DFT results

[r2SCAN with HSE06 band edges] VSi2/Si(110): electron barrier = 0.674 eV, hole barrier = 0.445 eV [lab value: VSi2 on Si: Schottky barrier for electrons = 0.65 eV (n-type, highest reported value)]
[r2SCAN+rVV10 with HSE06 band edges] fcc Pt(100)/orthorhombic Rb2Se3(010) stack (remark: this method failed a lab check: a barrier's change between two metals on one substrate): electron barrier = 0.278 eV, hole barrier = 1.27 eV